Calculated properties

WVS2Te2 [No. 156] | PBE+D3(BJ) | density of states within about 0.4 eV of the Fermi energy 0.336 states/eV per atom | spin polarization near the Fermi level -26.36 % | highest spin magnetic moment among all atomic sites 0.679 μ_B
HfTiIr2Si4 [No. 6], point defect V_Si⁰ (site 4 of 4), 32-atom supercell | DFT-r2SCAN | density of states within about 0.4 eV of the Fermi energy 0.484 states/eV per atom
TaMoS2Se2 [P-6m2] | DFT (LDA) | density of states within about 0.4 eV of the Fermi energy 0.439 states/eV per atom
shandite Co3In2S2 | DFT-r2SCAN (remark: doubtful) | density of states within about 0.4 eV of the Fermi energy 0.616 states/eV per atom
Ti7C3N4 [No. 160] | DFT (LDA) | density of states within about 0.4 eV of the Fermi energy 0.325 states/eV per atom
A15 Nb3Ga, point defect Ga_Nb⁰, 32-atom supercell | DFT-PBE | density of states within about 0.4 eV of the Fermi energy 1.052 states/eV per atom
ZrTiN [Cmmm], neutral Zr vacancy, 24-atom cell | DFT-r2SCAN | density of states within about 0.4 eV of the Fermi energy 0.576 states/eV per atom
Sn2Si3C4Ge [No. 8], point defect V_C⁰ (site 2 of 4), 30-atom supercell | DFT (LDA) | density of states within about 0.4 eV of the Fermi energy 0.240 states/eV per atom
alpha-Fe | DFT-r2SCAN | density of states within about 0.4 eV of the Fermi energy 0.737 states/eV per atom | spin polarization near the Fermi level -61.03 % | shear modulus (VRH average) 67.53 GPa | VRH Young's modulus 178.9 GPa | elastic modulus C11 215.8 GPa | elastic modulus C12 146.5 GPa; vs expt.: shear modulus 82 GPa (α, 293 K), Young's modulus 197 GPa (bcc), C11 237 GPa (α, single crystal), C12 136 GPa (bcc, single crystal, 298 K)
HfNbAlC [P-3m1], B substituting for C (next to 6 Hf), 1 in 8 | r2SCAN+SOC | density of states within about 0.4 eV of the Fermi energy 0.352 states/eV per atom
WMo3Se2Te6, point defect W_Te⁰ (site 3 of 6) in a sheet, 24-atom supercell | vdW-DF-C09 | density of states within about 0.4 eV of the Fermi energy 0.374 states/eV per atom
Li2Pd3Pt9Cd2 [No. 42] | DFT-PBE | density of states within about 0.4 eV of the Fermi energy 0.751 states/eV per atom
TaMoN [P4/nmm], P substituting for N, 1 in 8 | DFT-PBE | density of states within about 0.4 eV of the Fermi energy 0.287 states/eV per atom
Ti3MoAl8 [Amm2], neutral C interstitial, 36-atom cell | DFT-r2SCAN | density of states within about 0.4 eV of the Fermi energy 0.502 states/eV per atom
HfTa2Nb3N6 [No. 6], point defect Nb_Ta⁰ (site 2 of 2), 24-atom supercell | DFT-PBE | density of states within about 0.4 eV of the Fermi energy 0.278 states/eV per atom
Li4Mg3Cd [No. 166], point defect V_Mg⁰ (8-fold site), 32-atom supercell | DFT-PBE | density of states within about 0.4 eV of the Fermi energy 0.354 states/eV per atom
AuSb2GaTe5 [P3m1] | r2SCAN+rVV10 | density of states within about 0.4 eV of the Fermi energy 0.376 states/eV per atom
fcc Pt | MS2 | density of states within about 0.4 eV of the Fermi energy 1.514 states/eV per atom
La4Pb3 [No. 220] | DFT-PBEsol | density of states within about 0.4 eV of the Fermi energy 0.691 states/eV per atom
Si2GeC [No. 115] | PW91 | density of states within about 0.4 eV of the Fermi energy 0.180 states/eV per atom
Ni11Ge2Te4 [No. 99], point defect S_Te (site 4 of 4), with 25% sulfur | DFT (LDA) | density of states within about 0.4 eV of the Fermi energy 0.664 states/eV per atom
RuO2 [P42/mnm], Cl substituting for O, 25% Cl | DFT-PBEsol (remark: doubtful: the average over energy may be far from the value at the Fermi level itself, and can even change the other way) | density of states within about 0.4 eV of the Fermi energy 0.544 states/eV per atom
NbWTi2O8 [No. 65] | SCAN | density of states within about 0.4 eV of the Fermi energy 0.474 states/eV per atom
CaCuP [No. 194], point defect V_Ca⁰, 24-atom supercell | WC | density of states within about 0.4 eV of the Fermi energy 0.224 states/eV per atom
HfSeTe [No. 187], with -0.5% equibiaxial strain applied parallel to (0001) | WC | density of states within about 0.4 eV of the Fermi energy 0.459 states/eV per atom
CaNi4PbSi2 [No. 187], point defect V_Pb⁰, 32-atom supercell | DFT-PBEsol | density of states within about 0.4 eV of the Fermi energy 0.604 states/eV per atom
Si4Ge3Sn [No. 156], point defect V_Si⁰ (next to 1 Ge and 3 Si), 32-atom supercell | GFN1-xTB (tight binding) | density of states within about 0.4 eV of the Fermi energy 0.332 states/eV per atom
Sn4S5TeSe2 [Cm] | DFT (LDA) | density of states within about 0.4 eV of the Fermi energy 0.180 states/eV per atom
ThNi2 [No. 227] | DFT-r2SCAN | density of states within about 0.4 eV of the Fermi energy 0.975 states/eV per atom
TiMoN2 [P-6m2] | DFT-PBE | density of states within about 0.4 eV of the Fermi energy 0.340 states/eV per atom
SnSiGe2 [No. 160], point defect V_Sn⁰, 28-atom supercell | DFT-PBEsol | density of states within about 0.4 eV of the Fermi energy 0.246 states/eV per atom
Pd [No. 225], point defect Ni_Pd, sublattice concentration 1/27 | optB88-vdW (remark: doubtful) | density of states within about 0.4 eV of the Fermi energy 1.598 states/eV per atom